DFT results

Q: What does r²SCAN give for ordered Sn0.5Si0.5O2 (space group #65)?
A: The a is 6.254 Å, the unit-cell edge length b is 6.426 Å, the lattice constant c is 2.950 Å, the D_calc is 5.903 g/cm3, the average distance from each atom to its closest neighbor is 1.834 Å and the shortest O–X distance (X in the first shell) is 1.753 Å.

Q: What does DFT-LDA give for Ta2Ti2VN5 (space group P-6m2) (remark: doubtful: it includes the strain energy of another functional's geometry)?
A: The ΔHf is -1.62 eV per atom.

Q: What does HSE give for CMg2 (space group #225) ((001) biaxial strain, ε = +1.5%)?
A: The computed E_gap is 1.30 eV.

Q: What does DFT-LDA give for FePt2 (space group Immm)?
A: The magnetization M is 1.14 μB/atom.

Q: What does DFT-LDA give for AuBiSr (space group #109) (remark: doubtful: it includes the strain energy of another functional's geometry)?
A: The ΔHf is -0.65 eV per atom.

Q: What does MACE-MPA-0 (machine-learned potential) give for GeNi2Zr (space group #194)?
A: The elastic stiffness c44 is 78.78 GPa, the VRH Poisson's ratio is 0.292, the polycrystalline longitudinal sound velocity is 5.875 km s⁻¹, the shear sound speed (polycrystalline) is 3.183 km s⁻¹ and the θD from the mean sound velocity is 433.6 K.

Task: estimate the PET-MAD-S 1.6 (machine-learned potential) result for CsSeTeY (space group #160).
Answer: incompressibility 34 GPa

Task: estimate the MACE-MPA-0 (machine-learned potential) result for B4Ni (space group #166) ((0001) biaxial strain, ε = -1%).
Answer: lowest Γ-point phonon frequency excluding acoustic modes (imaginary reported as negative) 208.3 cm^-1

Q: What does GGA-PBEsol give for BaLiSb (space group #187) (fixed LiBaAs cell)?
A: The lowest Γ-point phonon frequency excluding acoustic modes (imaginary reported as negative) is 100.9 cm^-1.

Q: What does GGA-PBEsol give for ordered Ga0.75Al0.25As0.25Sb0.75 (space group #25) ((100) biaxial strain, ε = +1.2%) (remark: without LO-TO splitting)?
A: The highest Γ-point phonon frequency is 324 cm^-1.

Q: What does SOGGA give for Al2CaSe4 (space group #82) (remark: doubtful: it relaxed to a cell whose proportions differ from the given one's by over 8%)?
A: The elastic stiffness c33 is 31.66 GPa, the elastic stiffness c44 is 16.77 GPa, the VRH Poisson's ratio is 0.268, the polycrystalline longitudinal sound velocity is 3.713 km s⁻¹, the shear sound speed (polycrystalline) is 2.090 km s⁻¹ and the θD from the mean sound velocity is 237.7 K.

Q: What does GGA-PBEsol give for Na8O3Se (space group #221)?
A: The V/N is 16.9 A^3/atom.

Q: What does r²SCAN give for HgP2 (space group #33)?
A: The computed E_gap is 1.47 eV.

Q: What does HSE give for InGaPSb (space group Pmm2) (+3% uniaxial strain along [100])?
A: The computed lowest direct band-gap energy E_dir is 0.627 eV, the E_strain is 6.284 meV per atom and the uniaxial stress (tension positive) is 2.442 GPa.

Task: estimate the HSEsol result for In2N6Sc3Y (space group #156).
Answer: V/N 12.0 A^3/atom

Task: estimate the HISS result for LaPdGe2Si (space group I4mm) (+2% biaxial strain in the (100) plane) (remark: doubtful).
Answer: E_strain 8.477 meV per atom